the reaction Ru(CO)5* → Ru(CO)4* + CO* on Ru(0001) precovered with 10.1 O per nm², 1.59 nm² cell
functional: RPBE//rev-vdW-DF2
transition-state energy relative to the gas-phase reactant: 0.11 eV
transition-state energy relative to that on the clean surface, both referenced to the gas phase: 2.35 eV

the reaction Si3H8* → SiH3SiHSiH3* + H* on Ni/Si-terminated NiSi(111) precovered with 1.9 dmap per nm², 1.54 nm² cell, dmap: 1-dimethylamino-2-propoxide
functional: r2SCAN+rVV10//rev-vdW-DF2
remark: the same calculation in rev-vdW-DF2 missed its lab check on clean surfaces' barriers; the layer has a lower arrangement that the search missed; any barrier to entering the layer is left out
transition-state energy relative to the gas-phase reactant: -0.31 eV

the reaction Ir(hfac)(CO)2* → Ir(CO)2* + hfac* on Ir(211) precovered with 7.7 NH per nm², 1.82 nm² cell, hfac: hexafluoroacetylacetonate
functional: RPBE//rev-vdW-DF2
remark: the barrier may be far too high, as the path may not begin at the reactant's lowest pose; DFT didn't follow the whole path
transition-state energy relative to the gas-phase reactant: 0.90 eV

CH₃OH* dissociating into CH₂OH* and H* on Mo (110) precovered with 1.1 methylbenzene per square nanometre, 1.75 nm² cell
functional: r2SCAN+rVV10//rev-vdW-DF2
remark: the same calculation in rev-vdW-DF2 missed its lab check on clean surfaces' barriers; any barrier to entering the layer is left out
transition-state energy relative to the gas-phase reactant: -0.15 eV

the reaction HI* → H* + I* on Rh(111) precovered with 1.9 (EtCp) per nm², 1.57 nm² cell
functional: rev-vdW-DF2
remark: this method missed its lab check on clean surfaces' barriers; any barrier to entering the layer is left out; the saddle is mainly another motion than the bond's breaking
transition-state energy relative to the gas-phase reactant: -0.47 eV

reaction CoCp(CO)2* → Co(CO)2* + (Cp)* on Co/Si-terminated CoSi(100) precovered with 1.9 (Cp) per nm², 1.56 nm² cell
functional: RPBE//rev-vdW-DF2
remark: the barrier may be far too high, as the path may not begin at the reactant's lowest pose
transition-state energy relative to the gas-phase reactant: 0.84 eV

dissociation of adsorbed SiH₃Cl into adsorbed SiH₃ and adsorbed Cl on the Si-terminated (011) surface of IrSi (b < a < c setting) precovered with 19.1 Ir per nm², 1.57 nm² cell
functional: rev-vdW-DF2
remark: this method missed its lab check on clean surfaces' barriers; the path may rise further; only an estimate, as no saddle converged; a reactant or product has no intact minimum; further bonds break past the saddle
transition-state energy relative to the gas-phase reactant: -0.47 eV

dissociation of Al(CH₃)₃* into Al(CH₃)₂* and CH₃* on the Al/Rh-terminated RhAl(110) surface precovered with 15.8 Rh atoms per nm², 1.01 nm² cell
functional: RPBE//rev-vdW-DF2
remark: only an estimate, as no saddle converged; further bonds break past the saddle
transition-state energy relative to the gas-phase reactant: -1.19 eV

Si₃H₈* → SiH₃SiHSiH₃* + H* step on Si-terminated NbSi₂(101̄2) at a CH₃O precoverage of 7.8 nm⁻², 1.53 nm² cell
functional: rev-vdW-DF2
remark: this method missed its lab check on clean surfaces' barriers; the surface itself rearranges; the barrier may be too low, as DFT didn't follow the whole path
transition-state energy relative to the gas-phase reactant: 1.60 eV

decomposition of SiH₃Cl* to SiH₃* + Cl* on Ru/Si-terminated RuSi(110) in the CsCl structure type, preloaded with 14.4 Si/nm², 0.97 nm² cell
functional: RPBE//rev-vdW-DF2
transition-state energy relative to the gas-phase reactant: 1.21 eV

surface reaction BH₂F_ads → BH₂_ads + F_ads on single-crystal Pt(111)
functional: r2SCAN+rVV10//rev-vdW-DF2
remark: the same calculation in rev-vdW-DF2 missed its lab check; only an estimate, as no saddle converged; a reactant or product has no intact minimum
transition-state energy relative to the gas-phase reactant: -0.14 eV

the reaction Al(CH3)3* → Al(CH3)2* + CH3* on Al/Ir-terminated IrAl(110) precovered with 7.8 Cl per nm², 1.02 nm² cell
functional: r2SCAN+rVV10//rev-vdW-DF2
remark: the same calculation in rev-vdW-DF2 missed its lab check on clean surfaces' barriers; the layer rearranges into a higher form than its reference, and a lower one may exist; any barrier to entering the layer is left out; only an estimate, as no saddle converged
transition-state energy relative to the gas-phase reactant: -0.70 eV